[r²SCAN] wurtzite gallium(III) nitride, Ga-site Li neighboring Ga-site Sn (Li_Ga–Sn_Ga), charge -1, Cs symmetry, local vibrational mode: the 9th highest of 9, in a phonon gap: angle of the mode eigenvector to the crystallographic c axis at the defect's lithium atom = 24 °